DFT results

With LDA, we obtain for triclinic Bi4 O11 Ta2 (P-1) (remark: doubtful: it includes the strain energy of another functional's geometry) an enthalpy of formation of -2.2 eV atom⁻¹. Calculations on Bi substituting for Sb (Bi_Sb) (site 1 of 2) in monoclinic ordered ZnSnAs₀.₅Sb₁.₅ (C2) (1 of 12 replaced) with r²SCAN yield a lattice constant a of 13.88 angstrom, a lattice parameter b of 6.224 angstrom, a cell length c of 6.224 angstrom, an average distance from the dopant site to its 4 nearest neighbors of 2.822 angstrom and a change in average atomic volume of 0.647 %. With PBEsol, we obtain for tetragonal Nb2 Si2 V1(100) (P4/mbm) (film thickness 13.0 Å) a near-Fermi-level density of states (DOS, window half-width ≈ 0.2 eV) of 0.733 states/eV per atom. With r²SCAN+D3(BJ)-ATM, we obtain for a neutral Ba vacancy defect (Vac_Ba) in tetragonal Ag1 Ba2 Ga4 Ge3 (P-4m2) (30-site supercell) a near-Fermi-level density of states (DOS, window half-width ≈ 0.4 eV) of 0.321 states/eV per atom. Calculations on the (100) surface of SrMg2SnSi (I4mm) (9.2 Å film) with r²SCAN yield an average nearest-neighbor distance of 2.822 angstrom, a separation of the film's two opposite outermost atomic planes of 7.117 angstrom and a shortest nearest-neighbor distance of 2.611 angstrom. With HSE06, we obtain for tetragonal Au1 Pt1 Rh1 Ti1(100) (I-4m2) (film thickness 9.9 Å) a computed E_gap of 0.0 eV. With vdW-DF-cx, we obtain for hexagonal Al3 Ru1 Sc3 Sn2(10-10) (P-62m) (film thickness 6.0 Å) a computed E_gap of 0.0 eV. Calculations on K substituting for Ba (K_Ba) in orthorhombic Ba1 Sb2 Zn2 (Pnma) (25% K doping) with HSE06 yield a computed largest energy gap near the Fermi level of 0.397 eV and a computed energy of the lowest unoccupied state relative to the highest occupied state of 0.000 eV. Calculations on tetragonal Eu1 Ge3 Pd1(100) (I4mm) (film thickness 8.9 Å) with r²SCAN yield a near-Fermi-level density of states (DOS, window half-width ≈ 0.2 eV) of 0.657 states/eV per atom and a maximum spin magnetic moment on a single atom of 6.870 μB. With SevenNet-0 (machine-learned potential), we obtain for monoclinic Nb1 Ni1 O4 (C2/m) (remark: doubtful: it relaxed to a cell whose proportions differ from the given one's by over 8%) an average volume per atom of 13 Å^3/atom. Calculations on a neutral Ga vacancy defect (Vac_Ga) (site 3 of 3) in tetragonal ordered NbGa₁.₅Al₁.₅ (P-4m2) (32-atom cell, chemical potentials of the pure elements) with WC (remark: doubtful: it includes the strain energy of another functional's geometry) yield a formation energy of 2.3 eV. With r²SCAN, we obtain for Cd substituting for Ga (site 2 of 2) in beta-Ga2Se3 (Cc) (1 in 20) a cell spin magnetic moment of 0.917 μB and a maximum spin magnetic moment on a single atom of 0.255 μB. Calculations on a neutral F vacancy defect (Vac_F) (next to 1 H and 1 Mn) in monoclinic F5 H2 K2 Mn1 O1 (P2₁/m) (44-atom cell, chemical potentials of the pure elements) with PBEsol (remark: not the ground state) yield a formation energy of 4.0 eV. With PBEsol, we obtain for neutral interstitial P (Pᵢ) in monoclinic Hf1 P1 Te1 (C2/m) (30-site supercell) a near-Fermi-level density of states (DOS, window half-width ≈ 0.4 eV) of 0.285 states/eV per atom. Calculations on H substituting for O in corundum-type V2O3 (R-3c) (1 in 24) with PBEsol (remark: doubtful: the cell isn't fully relaxed) yield a near-Fermi-level density of states (DOS, window half-width ≈ 0.4 eV) of 0.563 states/eV per atom, a spin polarisation near the Fermi level of 10.27 %, a cell spin magnetic moment of 14.12 μB and a maximum spin magnetic moment on a single atom of 0.981 μB. With r²SCAN+D3(BJ)-ATM, we obtain for Be substituting for Li (Be_Li) in orthorhombic B6 C1 Li1 (Amm2) (1 of 8 replaced) a substitution energy E_sub of 2.6 eV.